First-principles data

| formula | case | theory | remark | C_Q (e²qQ/h) of ¹⁷O [MHz] |
|---|---|---|---|---|
| amorphous-phase InGaZnO4 | O atom (bonded to 1 Ga and 2 Zn; 2.93 Å from the defect) at interstitial H (charge -1; as H on metal; nearest metals Zn at 1.7 Å, Zn at 1.7 Å, In at 2.6 Å, Ga at 3.3 Å and Zn at 3.3 Å) | LAK on r2SCAN geometries | such values missed their lab check; a learned potential made the glass; usually not the lowest form at this charge | 4.33 |